DFT results

With RPBE//r²SCAN+rVV10, we obtain for the reaction Ca(tfac)* + Htfac(g) → Ca(tfac)2* + H* (on O) (tfac = trifluoroacetylacetonate) at a top Ca atom (originally bonded to 5 O) on CaO(100) at zero adsorbate coverage (1.37 nm² slab cell) (remark: not checked against measurements) a reaction energy of the ligand's uptake of -1.20 eV.